When monoclinic ordered Zr0.25Ti0.75Si in Pm ((001) biaxial strain, ε∥ = +3.6%, ε⊥ = 0) is calculated with PET-OMAD-S (machine-learned potential), the E(ε) − E(0) is 39.56 meV per atom and the average in-plane stress (tensile positive) is 10.65 GPa.
When orthorhombic ordered Sn0.5Ge0.25Si0.25O2 in Imm2 ((001) in-plane biaxial strain of -3.6%) is calculated with SevenNet-l3i5+D3(BJ) (machine-learned potential), the E(ε) − E(0) is 26.75 meV per atom and the average in-plane stress (tensile positive) is -11.55 GPa.
We ran DFT (PBEsol) on trigonal ordered In0.5Ga0.5N in P3m1 (-0.75% strain applied along the [1-100] axis) and found that its E(ε) − E(0) is 0.468 meV per atom and its uniaxial tensile stress (negative in compression) is -1.456 GPa.
When ilmenite-type LiNbO3 in R-3 ((0001) in-plane biaxial strain of +2.4%) is calculated with r2SCAN+D3(BJ), the E(ε) − E(0) is 12.63 meV per atom and the average in-plane stress (tensile positive) is 7.499 GPa.
When TiO2(B) in C2/m (-1% uniaxial strain along [010]) is calculated with Buckingham (force field), the E(ε) − E(0) is 1.128 meV per atom and the uniaxial tensile stress (negative in compression) is -3.059 GPa.
We ran MACE-MPA-0 (machine-learned potential) on rhombohedral Zr6NbN7 in R-3m ((0001) in-plane biaxial strain of -1%) and found that its E(ε) − E(0) is 2.862 meV per atom and its average in-plane stress (tensile positive) is -3.833 GPa.
When In5AlPSb5 in Cm (-1% uniaxial strain along [100]) is calculated with DFT (PBE), the E(ε) − E(0) is 0.447 meV per atom and the uniaxial tensile stress (negative in compression) is -0.413 GPa.
We ran PET-MAD-S 1.6 (machine-learned potential) on monoclinic ordered Sn0.25Ge0.75Te in C2/m (-0.8% strain applied along the [001] axis) and found that its E(ε) − E(0) is 0.277 meV per atom and its uniaxial tensile stress (negative in compression) is -0.403 GPa.
When orthorhombic Cd2Zn2PbGeO8 in Pmm2 (+3% shear deformation between [100] and [010]) is calculated with DFT (PBE), the E(ε) − E(0) is 1.168 meV per atom and the shearing stress (τ) is 0.951 GPa.
When Nb2TiVO8 in C2/m (+3% shear strain between [010] and [001]) is calculated with PET-OMat-S (machine-learned potential), the E(ε) − E(0) is 2.295 meV per atom and the shearing stress (τ) is 2.225 GPa.
When BaAlBO3F2 in P-62c (-1% biaxial strain in the (0001) plane) is calculated with DFT (PBEsol), the E(ε) − E(0) is 1.610 meV per atom and the average in-plane stress (tensile positive) is -2.068 GPa.
When Mo2Se3Te in Imm2 (-3% biaxial strain in the (010) plane) is calculated with MACE-MPA-0+D3(BJ) (machine-learned potential), the E(ε) − E(0) is 23.06 meV per atom and the average in-plane stress (tensile positive) is -6.060 GPa.